Computed values

We ran transition-state theory on optB88-vdW//r2SCAN+rVV10 on the reaction O-H* + Mo(PhEt)2 → O-Mo(PhEt)(PhEt·H)* (Mo(PhEt)2 = bis(ethylbenzene)molybdenum) at a full inhibitor layer of bis(dimethylamino)dimethylsilane (bound by SiMe2(NMe2)2 + H* → SiC4H12N* + C2H7N; 1.8 per nm²), less one molecule per cell, on amorphous Al₂O₃ with 7.2 OH/nm² (supercell area 1.11 nm², p_gas = 10 Pa) (remark: not checked against measurements; an unconfirmed saddle; crowded by its periodic images; one patch of a glass that a learned potential made; the slab has a lower form; with estimated vibrations) and found that its Arrhenius parameter Ea for the rate constant from the adsorbed state at 250 °C is 1.53 eV, its log10 k_fwd (k_fwd in s⁻¹, adsorbed reactant) at 250 °C is -2.5 and its log10 of the forward turnover frequency in s⁻¹ at 250 °C, neglecting the reverse reaction is -2.7.